r²SCAN+rVV10 predicts that C<sub>3</sub>H<sub>14</sub>FGe<sub>2</sub>InN<sub>2</sub>O<sub>7</sub> in P-1 has a nearest neighbours (H–O) of 0.97 Å, a nearest neighbours (N–H) of 1.02 Å, a nearest neighbours (H–C) of 1.09 Å, a nearest neighbours (Ge–O) of 1.70 Å, a nearest neighbours (Ge–F) of 1.75 Å and a nearest neighbours (In–O) of 2.12 Å.
r²SCAN+rVV10 gives Cs<sub>2</sub>NpSe<sub>4</sub> in I4/mmm a nearest neighbours (Np–Se) of 2.61 Å and a nearest neighbours (Cs–Se) of 3.65 Å.
r²SCAN predicts that SrAu3Si in P4/nmm has a nearest neighbours (Au–Si) of 2.38 Å and a nearest neighbours (Sr–Au) of 3.28 Å.
r²SCAN gives Pd<sub>5</sub>CuAs in P4/mmm a nearest neighbours (Pd–As) of 2.48 Å, a nearest neighbours (Pd–Cu) of 2.74 Å and a nearest neighbours (Pd–Pd) of 2.74 Å.
r²SCAN predicts that Ti<sub>3</sub>Si in Pmmn has a nearest neighbours (Ti–Ti) of 2.67 Å and a nearest neighbours (Ti–Si) of 2.69 Å.
r²SCAN predicts that Y<sub>2</sub>MnSi<sub>2</sub> in C2/m has a nearest neighbours (Si–Si) of 2.44 Å, a nearest neighbours (Mn–Si) of 2.48 Å and a nearest neighbours (Y–Si) of 2.94 Å.
r²SCAN predicts that Li<sub>2</sub>AgP<sub>4</sub>O<sub>12</sub> in P-1 has a nearest neighbours (P–O) of 1.47 Å, a nearest neighbours (Li–O) of 1.94 Å and a nearest neighbours (Ag–O) of 2.11 Å.
r²SCAN+rVV10 gives Ba3Te2Se in P-3m1 a nearest neighbours (Ba–Se) of 3.35 Å and a nearest neighbours (Ba–Te) of 3.48 Å.
r²SCAN+rVV10 predicts that Rb<sub>2</sub>KCdBr<sub>5</sub> in I4/mcm has a nearest neighbours (Cd–Br) of 2.58 Å, a nearest neighbours (Rb–Br) of 3.32 Å and a nearest neighbours (K–Br) of 3.69 Å.
r²SCAN+U gives NaNpSnBr<sub>6</sub> in P-31c a nearest neighbours (Np–Br) of 2.91 Å, a nearest neighbours (Na–Br) of 2.96 Å and a nearest neighbours (Sn–Br) of 3.00 Å.
r²SCAN predicts that La<sub>2</sub>Pt<sub>4</sub>Ga<sub>3</sub> in Cmce has a nearest neighbours (Pt–Ga) of 2.57 Å and a nearest neighbours (La–Pt) of 3.03 Å.
r²SCAN+U+rVV10 gives LiMoBr<sub>6</sub> in C2/m a nearest neighbours (Mo–Br) of 2.47 Å and a nearest neighbours (Li–Br) of 2.60 Å.
r²SCAN predicts that Ti<sub>5</sub>PtSb<sub>3</sub> in P6<sub>3</sub>/mcm has a nearest neighbours (Ti–Pt) of 2.64 Å, a nearest neighbours (Ti–Ti) of 2.75 Å and a nearest neighbours (Ti–Sb) of 2.83 Å.
r²SCAN predicts that Nb4GeC2 in Cmcm has a nearest neighbours (Nb–C) of 2.16 Å and a nearest neighbours (Nb–Ge) of 2.57 Å.
r²SCAN+rVV10 predicts that RhAuBi<sub>3</sub> in P2<sub>1</sub>/c has a nearest neighbours (Rh–Bi) of 2.70 Å and a nearest neighbours (Au–Bi) of 2.81 Å.
r²SCAN gives MgPt<sub>2</sub>Ag in I4/mmm a nearest neighbours (Mg–Pt) of 2.81 Å and a nearest neighbours (Pt–Ag) of 2.81 Å.